low-density amorphous InGaZnO$_4$ (4.75 g/cm³), Ga atom (with a share of the trapped electrons; neighbours O at 1.87, 1.89 and 1.94 Å; nearest metal Ga at 2.42 Å; 3.14 Å from the defect) at interstitial H (charge -1; as a hydroxyl; nearest metals Ga at 2.4 Å, Zn at 2.6 Å, In at 2.6 Å, Ga at 3.0 Å and Ga at 3.1 Å) by r2SCAN meta-GGA (remark: such values missed their lab check; a learned potential made the glass; metals trap two of the electrons, and in HSE06 such forms are almost never as stable as charge +1; includes a lasting rearrangement of the glass; the sign means little, as η is near 1) → ⁷¹Ga quadrupolar coupling constant C_Q 19.0 MHz, asymmetry parameter of the nuclear quadrupole interaction 0.91